compound; case; method; greatest force pulling the Ge back [eV/Å]; rise of the Ge at the greatest force [Å]; angle of its flight from the normal (as the Ge comes clear) [degrees]; kinetic energy of its lateral motion (as the Ge comes clear) [eV]; kinetic energy of the slab (as the Ge comes clear) [eV]; largest displacement in the slab (as the Ge comes clear) [Å]
H-capped Si0.5Ge0.5(100)-(2×1) surface (one H per dimer atom) in which 4.9 H per nm² have been exchanged for F; recoil ejection of Ge from the surface, kick along the outward normal to the Ge atom, which has 2 Ge-Si and 1 Ge-Ge bonds to the surface and lies 2.62 Å below the highest atom, 1.22 nm² cell at 0 K, one trajectory after a recoil of 7.486 eV; r2SCAN molecular dynamics; 3.39; 1.22; 42; 0.34; 0.37; 1.19